crystal	system	functional	remark	bond length Ti-H [Å]	shortest bond length Ti-Si [Å]	longest bond length Ti-Si [Å]	bond length Ti-C (to the adsorbate) [Å]
bare TiSi2 (001) substrate (C54 phase)	surface Ti atom (bonded to H and 8 Si, and to C of the adsorbate; level with the adsorbate-free surface's top heavy atom) beside intact adsorbed AlEt3, surface concentration Γ = 0.64 nm⁻²	r2SCAN+rVV10	the thin slab distorts; the surface is metastable, as it has a lower form	2.18	2.55	2.90	2.64